Simulation summary

crystal & system & functional & remark & thermodynamic charge transition level ε(+1/-1) relative to the valence band maximum of monolayer WSe$_{2}$ [eV] \\
\hline
interstitial H near the interface of amorphous HfO2 on monolayer WSe2 & 5.3 Å into the amorphous HfO2 from interface 1, bonded to 1 O at charge +1, bonded to 3 Hf at charge -1 & TASK & one site in one model; its depth differs with its charge; the same calculation in HSE06 missed its lab check & 1.32 \\